Q: What does HSE06 + Boltzmann transport with a constant relaxation time give for ScOs₃B₄ [Cmcm, no. 63] (geometry optimized at the r²SCAN level, axis convention a < c < b) (remark: the same calculation in r2SCAN missed its lab check on Hall coefficients for a constant mean free path; the mean Hall coefficient's sign depends on the scattering that is assumed; so anisotropic that a polycrystal's value can lie far from the mean; numerically unsure, as it hardly conducts in one direction)?
A: The ordinary RH at 295 K (H ∥ a, low-field limit, negative if electron-like) is 0.163 ×10⁻¹⁰ m³/C, the low-field ordinary Hall constant at 295 K for a field applied along the b direction (positive if hole-like) is -2.84 ×10⁻¹⁰ m³/C, the low-field ordinary RH (295 K, H ∥ c) is -14.5 ×10⁻¹⁰ m³/C and the orientationally averaged weak-field ordinary Hall coefficient at 295 K is -5.73 ×10⁻¹⁰ m³/C.

Q: What does HSE06 give for substitutional N in carbon [Fd-3m, no. 227] (charge 0, spin 1/2, about C3v symmetry, nucleus: C with 3 C at 1.48 Å, with the most spin)?
A: The A_iso(¹³C) is 197 MHz, the axial component b of the carbon-13 hyperfine tensor (A∥ = a + 2b) is 68.6 MHz, the integrated spin magnetization in the atom's Voronoi volume is 0.579 electrons, the l = 0 projected spin population in the atom's PAW sphere is 0.039 electrons and the l = 1 component of the spin population in the atom's PAW sphere is 0.375 electrons.

Task: estimate the r²SCAN with a full core hole result for an O atom (neighbours Ga at 1.88 Å (which has 4 O), Ga at 1.94 Å (4 O), In at 2.16 Å (5 O), Zn at 2.29 Å (4 O); 2.33 Å from the defect) at an O vacancy (charge +2; the missing O was bonded to 2 Ga and 1 Zn; nearest metals Zn at 2.2 Å, Ga at 2.3 Å, Ga at 2.3 Å, Ga at 3.0 Å and Ga at 3.2 Å) in amorphous multicomponent oxide with In, Ga and Zn cations in a mole ratio of 1:2:1 (convolved with a 1 eV broadening function, energies calibrated on the observed peak of ZnO) (remark: not checked against measurements; a learned potential made the glass).
Answer: cross section at the 1st of 2 maxima in the O K-edge NEXAFS spectrum 1.44 Mb and O K-edge absorption cross section at the 2nd of 2 peaks 1.04 Mb

Q: What does transition-state theory on PBE0-D3(BJ) give for the gas-phase reaction Hf(NMe2)3(OiPr) → Hf(NMe2)3(OH) + propene (remark: not checked against measurements)?
A: The log10(k∞/s⁻¹) at 200 °C is -16.0, the log10(k∞/s⁻¹) at 300 °C is -10.8 and the log10(k∞/s⁻¹) at 400 °C is -7.2.